Task: estimate the r2SCAN+rVV10 result for the band of the Si-O stretch of OH bonded to Si (the higher in wavenumber of 2 such; one mode per cell) at the reacting site after the step O-H* + O-Hf(OH)3* → (O)2Hf(OH)2* + H2O (earlier: HfCl4 binds at O-H and loses Cl as HCl, then H2O replaces the grafted group's Cl with OH, releasing HCl (three times)) on SiO₂ (amorphous, surface OH: 4.1 nm⁻²) (1.5 nm² cell) (remark: one small patch, and a learned potential made the glass; the product may have lower forms).
Answer: average interatomic distance in the bonds that stretch 1.589 angstrom, bond-parallel Cartesian force constant k_∥ between the two bonded atoms 32.9 eV/Å² and participation of the named motion in the band 57 %